## InGaZnO₄ [P2/m], Ga_Zn center, Ga and Zn ordered in rows, charge +1, atom: Zn with 5 O at 1.95 to 2.42 Å, 3.3 Å from the defect
HSE06 ΔSCF on r2SCAN geometries results
remark: such values missed their lab check, which had only other elements
Zn 2p XPS chemical shift relative to the defect-free host: 0.46 eV